When RaMn2Sb2 (space group I4/mmm) is calculated with r2SCAN+rVV10, the computed band gap E$_{g}$ is 0.60 eV.